{"formula": "thortveitite-type Sc₂Ge₂O₇", "sg": "C2/m", "xc": "r²SCAN", "centre wavenumber of the strongest Raman band [cm-1]": 827, "percent area of the most intense Raman band": 14, "absolute Raman scattering efficiency of the strongest line [×10⁻⁹ per cm per sr]": 54, "Raman efficiency (total) [×10⁻⁹ per cm per sr]": 380, "mean optical dielectric constant": 3.58}
{"formula": "ZrFeF₆", "sg": "Immm", "xc": "r2SCAN+U", "remark": "has imaginary modes", "largest imaginary phonon frequency [cm-1]": -227, "high-frequency edge of the phonon DOS [cm-1]": 653}
{"formula": "Mo₂C", "sg": "P-31m", "case": "Mo(3d) photoemission peak, reference: molybdenum, in space group 229", "xc": "r²SCAN", "Fermi-referenced EB [eV]": 228.01, "ΔBE [eV]": 0.11, "initial-state contribution to the core-level shift [eV]": 0.31, "core-hole screening contribution to the binding energy shift [eV]": -0.20}
{"formula": "FeYTeO₆", "sg": "P-31c", "xc": "r2SCAN+U and HSE06", "εs": 13.7}
{"formula": "Ca₂PI", "sg": "R-3m", "xc": "r2SCAN and r2SCAN+rVV10", "εs": 11.0}
{"formula": "quartz-type GaAsO₄", "xc": "r²SCAN", "k²_max (thickness-shear mode) [%]": 7.2, "largest effective transverse piezoelectric coefficient of a clamped film [C/m²]": 0.42, "highest figure of merit for piezoelectric energy harvesting [GPa]": 3.3}
{"formula": "SnGeTe2", "sg": "R3m", "case": "at 300 K", "xc": "r2SCAN+rVV10", "median speed of heat-carrying phonons along the highest-κ direction [km/s]": 0.97, "median relaxation time of heat-carrying phonons along the highest-κ direction [ps]": 15}
{"formula": "PtRb₂As₂", "sg": "Cmcm", "xc": "r2SCAN+rVV10", "rms displacement u_rms of As along [100] at T = 298 K [Å]": 0.136, "rms displacement u_rms of As along [010] at T = 298 K [Å]": 0.143, "r.m.s. amplitude of thermal vibration of As along the c-axis at T = 298 K [Å]": 0.134}
{"formula": "Sr3Co2NbO9", "sg": "C2", "xc": "r2SCAN+U and HSE06", "max. polar LO freq. [cm-1]": 831}
{"formula": "chalcopyrite SnBeAs₂", "case": "conduction electrons", "xc": "r2SCAN + spin-orbit coupling", "remark": "The undoped crystal's own electrons and holes change the coefficient by 10 μV/K or more up to 10¹⁸ per cm³ at 900 K, and the second set's often at heavier doping and lower temperature too. Those values hang on the gap, and on giving electrons and holes the same relaxation time. r2SCAN usually makes a gap too narrow. HSE06 gives these bands a gap of 1.22 eV", "thermopower at 300 K for a doping level of 1e+18 cm⁻³ [uV/K]": -440, "thermopower at 300 K for a doping level of 1e+19 cm⁻³ [uV/K]": -247, "thermopower at 300 K for a doping level of 1e+20 cm⁻³ [uV/K]": -94, "thermopower at 300 K for a doping level of 1e+21 cm⁻³ [uV/K]": -50}
{"formula": "SrBi2O(BO3)2", "sg": "P63/m", "xc": "r2SCAN and r2SCAN+rVV10", "max. polar LO freq. [cm-1]": 1376}
{"formula": "Ba2CoTeO6", "sg": "Fm-3m", "xc": "r2SCAN+U and HSE06", "optical permittivity ε_opt": 4.06, "phonon contribution to the static permittivity": 11.8, "index of refraction (n)": 2.01, "birefringence Δn": 0.000, "optical reflectivity at photon energies below Eg": 0.113, "high-frequency polarizability α∞ [Å³ per formula unit]": 16.3}
{"formula": "CaLiSb", "sg": "Pnma", "case": "free holes", "xc": "r2SCAN + spin-orbit coupling", "remark": "The undoped crystal's own electrons and holes change the coefficient by 10 μV/K or more up to 10¹⁸ per cm³ at 900 K, and the second set's often at heavier doping and lower temperature too. Those values hang on the gap, and on giving electrons and holes the same relaxation time. r2SCAN usually makes a gap too narrow. HSE06 gives these bands a gap of 1.06 eV", "maximum PF/τ at 300 K [×10¹⁰ W/(m K² s)]": 2.9, "maximum PF/τ at 600 K [×10¹⁰ W/(m K² s)]": 9.8, "maximum PF/τ at 900 K [×10¹⁰ W/(m K² s)]": 18}
{"formula": "YMnGeO5", "sg": "P-1", "xc": "r2SCAN+U", "high-frequency edge of the phonon DOS [cm-1]": 846, "highest LO phonon frequency at Γ [cm-1]": 823, "DOS-weighted average phonon frequency ωav [cm-1]": 377, "Debye temperature from the mean phonon frequency [K]": 724, "maximum phonon gap [cm-1]": 19, "zero-point energy [meV/atom]": 70.2}
{"formula": "MnSi(BO3)2", "sg": "R-3", "xc": "r2SCAN+U", "vibrational free energy F_vib at T = 50 K [meV/atom]": 110, "vibrational free energy F_vib at T = 100 K [meV/atom]": 110, "vibrational free energy F_vib at T = 200 K [meV/atom]": 106, "vibrational free energy F_vib at T = 298 K [meV/atom]": 97, "vibrational free energy F_vib at T = 600 K [meV/atom]": 41, "vibrational free energy F_vib at T = 1000 K [meV/atom]": -81}
{"formula": "AuGaCr4S8", "sg": "F-43m", "case": "at 300 K", "xc": "r²SCAN", "frequency at which the normalised accumulated lattice thermal conductivity reaches 50% [cm-1]": 46, "frequency at which the normalised accumulated lattice thermal conductivity reaches 90% [cm-1]": 187}